Crystal; Space group; System; Functional; Remark; Result
Mg2Pt; I4/mcm; Tl substituting for Mg, 1 in 16; r2SCAN; -; "a-axis lattice constant 6.354 Å; lattice parameter c 5.626 Å; average distance from the dopant site to its 4 nearest neighbors 2.862 Å; change in average atomic volume 0.850 %"
CaMgCu(0 1 0) slab; P21/c; 8.5 Å thin film; LDA; -; vacuum work function 3.23 eV
ordered ZnSnAs0.5Sb1.5; C2; substitutional bismuth on the antimony site (BiSb) (site 1 of 2), 1/12 substitution; r2SCAN; -; "a-axis lattice constant 13.88 Å; cell parameter along the b axis 6.224 Å; lattice parameter c 6.224 Å; average distance from the dopant site to its 4 nearest neighbors 2.822 Å; change in average atomic volume 0.647 %"
La3Mn2N5(0 1 0) slab; Immm; 7.5 Å thin film; HSE06; not the ground state; "electronic DOS in a window of about ±0.2 eV centered on the Fermi energy 0.117 states/eV per atom; spin polarization ratio near the Fermi energy 11.53 %; largest on-site spin moment 3.042 Bohr magnetons"
CsSiTe3; Cc; P substituting for Si (site 1 of 2), 1 in 8; LDA; doubtful; "net spin magnetic moment per cell 0.329 Bohr magnetons; largest on-site spin moment 0.113 Bohr magnetons"
V2Mo5; C2/m; (001) surface, 13.6 Å film; PBEsol; -; vacuum work function 3.82 eV
Ta4NiAl; P4/mcc; substitutional germanium on the aluminum site (GeAl), 1/4 substitution; PBEsol+DMFT; -; "max. long-lived d moment (PM state) 0.065 Bohr magnetons; largest equal-time local magnetic moment of any d shell 1.089 Bohr magnetons"
Fe5Pt4Pd(1 1 0) slab; P4/mmm; 7.6 Å thin film; HSE06; -; "electronic DOS in a window of about ±0.2 eV centered on the Fermi energy 0.370 states/eV per atom; spin polarization ratio near the Fermi energy -39.36 %; largest on-site spin moment 3.656 Bohr magnetons"